First-principles data

When tetragonal P<sub>3</sub>S<sub>3</sub>O<sub>2</sub> [No. 139] is calculated with r²SCAN+D3(BJ), the density ρ is 3.236 g/cm3, the ⟨d<sub>NN</sub>⟩ is 2.089 Å, the lattice constant a is 3.426 Å, the c-axis length is 38.66 Å and the average distance from the P site to the atoms in its nearest-neighbour shell is 2.159 Å.

We ran GGA-PBEsol on ordered Ca$_{0.5}$Ba$_{0.5}$TiO$_3$ [P4mm] and found that its lowest zone-centre optic mode frequency (negative when imaginary) is -89.26 cm^-1, its one-third of the trace of the high-frequency dielectric tensor is 6.138, its polarization-averaged long-wavelength refractive index is 2.477 and its n<sub>e</sub> − n<sub>o</sub> is -0.093.

When triclinic C<sub>6</sub>H<sub>4</sub>F<sub>8</sub>N<sub>2</sub>O<sub>6</sub> [No. 2] (external pressure of 2 GPa) is calculated with HISS (remark: doubtful), the reciprocal of the direction-averaged inverse hole effective mass is 4.223 m_e.

When orthorhombic Zn<sub>3</sub>Co<sub>2</sub>Cr [No. 65] is calculated with PET-OMat-S (machine-learned potential), the lowest zone-centre optic mode frequency (negative when imaginary) is 130.9 cm^-1.

We ran SevenNet-0 (machine-learned potential) on hexagonal Al<sub>5</sub>Cr [No. 189] and found that its bulk modulus B is 90 GPa.

When cubic Fe<sub>3</sub>V [No. 223] is calculated with RPA@PBEsol (remark: doubtful: it includes the strain energy of another functional's geometry), the formation energy from the elements is -0.05 eV atom⁻¹.

We ran HSE on rhombohedral Be<sub>2</sub>BaNa<sub>2</sub>F<sub>8</sub> [No. 166] and found that its formation energy from the elements is -3.42 eV atom⁻¹.

We ran r²SCAN on tetragonal FeSrBa<sub>2</sub>Se<sub>6</sub> [No. 87] and found that its formation energy from the elements is -1.42 eV atom⁻¹.

When CsRbBrI [P4/mmm] (-3% uniaxial strain along [100]) is calculated with AM05, the one-third of the trace of the high-frequency dielectric tensor is 2.704 and the polarization-averaged long-wavelength refractive index is 1.644.

When rock-salt GaTe (uniaxially strained by +1.5% along [001], zero transverse strain) is calculated with r²SCAN, the D(E) averaged from about 0.2 eV below to about 0.2 eV above E<sub>F</sub> is 0.406 states/eV per atom, the average electron speed at the Fermi level is 11.06 10⁵ m/s, the strain energy per atom is 1.154 meV/atom and the tension-positive uniaxial stress is 1.169 GPa.

When L12 Pd<sub>3</sub>V (+0.5% (001) biaxial strain) is calculated with r²SCAN-L (remark: doubtful), the average electron speed at the Fermi level is 2.515 10⁵ m/s.

When tetragonal TaO<sub>2</sub> [No. 88] (applied [110]–[001] shear of +4.5%) is calculated with r²SCAN+SOC, the electron effective mass is 1.82 m_e.